DFT results

| compound | space group | case | theory | remark | result |
|---|---|---|---|---|---|
| trigonal GeGa4Te7 | P-3m1 | -3% uniaxial strain along [1-100], other dimensions held | rev-vdW-DF2 | - | average nearest-neighbor distance 2.783 Å; shortest Ga–neighbor distance in the first coordination shell 2.722 Å; first-shell Ga bond distance (max.) 3.047 Å |
| monoclinic ScAu2FeO4 | C2/m | +1% biaxial strain in the (001) plane, other dimensions held | DFT-r2SCAN | - | average nearest-neighbor distance 2.062 Å; shortest Fe–neighbor distance in the first coordination shell 2.074 Å; first-shell Fe bond distance (max.) 2.075 Å |
| trigonal Nb2N | P-31m | on the lattice of V2N | DFT-PBEsol | - | average nearest-neighbor distance 1.974 Å; mean bond length between the Nb site and its 3 nearest neighbours 1.979 Å |
| trigonal HfZr2S6 | P-3m1 | +1.5% shear strain between [1-100] and [11-20] | r²SCAN+D3(BJ) | - | average nearest-neighbor distance 2.547 Å; shortest S–neighbor distance in the first coordination shell 2.535 Å; first-shell S bond distance (max.) 2.565 Å |
| brookite TiO2 | Pbca | +1.8% shear strain between [010] and [001] | DFT-r2SCAN | - | average nearest-neighbor distance 1.890 Å; shortest O–neighbor distance in the first coordination shell 1.872 Å; first-shell O bond distance (max.) 2.078 Å |
| GeO | - | 2D slab | DFT-PBE | - | average nearest-neighbor distance 1.961 Å; thickness t measured between outermost atomic centres 2.222 Å; lattice parameter a 3.003 Å; cell length b 4.646 Å; mean bond length between the O site and its 3 nearest neighbours 1.962 Å |
| rhombohedral LaBiAl2O6 | R32 | -4.5% biaxial strain in the (0001) plane, other dimensions held | DFT-PBE | - | average nearest-neighbor distance 1.971 Å; shortest O–neighbor distance in the first coordination shell 1.861 Å; first-shell O bond distance (max.) 1.867 Å |
| MoS2 | - | 2D slab, +0.5% biaxial strain in its plane | DFT-PBEsol | - | average nearest-neighbor distance 2.395 Å; thickness t measured between outermost atomic centres 3.108 Å; shortest S–neighbor distance in the first coordination shell 2.395 Å; first-shell S bond distance (max.) 2.395 Å |
| FeCuIr4Se8 | F-43m | +1% uniaxial strain along [001], other dimensions held | DFT-PBE | not the ground state | average nearest-neighbor distance 2.477 Å; shortest Se–neighbor distance in the first coordination shell 2.458 Å; first-shell Se bond distance (max.) 2.532 Å |
| ZrAl2Sn | Pmm2 | - | DFT-PBE | doubtful: the differences between the cells may be largely numerical noise or rounding | average nearest-neighbor distance 2.971 Å; shortest Al–neighbor distance in the first coordination shell 2.955 Å |
| PrNi2B2C | I4/mmm | +2.4% biaxial strain in the (110) plane, other dimensions held | DFT-PBEsol | - | average nearest-neighbor distance 1.881 Å; shortest B–neighbor distance in the first coordination shell 1.510 Å; first-shell B bond distance (max.) 1.510 Å |
| trigonal GaAl2N3 | P3m1 | +3% biaxial strain in the (0001) plane, other dimensions held | DFT-PBE | - | average nearest-neighbor distance 1.938 Å; shortest Al–neighbor distance in the first coordination shell 1.913 Å; first-shell Al bond distance (max.) 1.967 Å |
| β-Fe2PO5 | - | +1% uniaxial strain along [110], other dimensions held | DFT-r2SCAN | - | average nearest-neighbor distance 1.729 Å; shortest Fe–neighbor distance in the first coordination shell 2.059 Å; first-shell Fe bond distance (max.) 2.081 Å |
| GeSb2Se2Te2 | - | 2D slab, -0.75% uniaxial strain along a shortest lattice vector | rVV10 | - | average nearest-neighbor distance 2.901 Å; thickness t measured between outermost atomic centres 11.05 Å; shortest Se–neighbor distance in the first coordination shell 2.692 Å; first-shell Se bond distance (max.) 2.869 Å; resulting in-plane strain in the transverse direction 0.231 % |
| trigonal TiMo2NbS8 | P3m1 | -3% uniaxial strain along [1-100], other dimensions held | PBE+D3(BJ) | - | average nearest-neighbor distance 2.397 Å; shortest Ti–neighbor distance in the first coordination shell 2.382 Å; first-shell Ti bond distance (max.) 2.396 Å |
| orthorhombic HfNbTi2Si4 | Pmmm | +2% biaxial strain in the (001) plane, other dimensions held | DFT-PBEsol | - | average nearest-neighbor distance 2.618 Å; shortest Si–neighbor distance in the first coordination shell 2.583 Å; first-shell Si bond distance (max.) 3.007 Å |